Calculated properties

| crystal | system | functional | result | experiment |
|---|---|---|---|---|
| CrB-type strontium monogermanide | (0 1 0) surface plane | RPBE | adsorption energy of H by RPBE -0.01 eV | - |
| NaCl-type yttrium arsenide | - | r2SCAN meta-GGA | density 5.51 g/cm³; energy above competing phases -292 meV/atom; cohesive energy 5.31 eV/atom; states at Fermi level 0.08 per eV per atom | density 5.59 g/cm³ (298 K), cohesive energy 1043 kJ/mol (heats of formation) |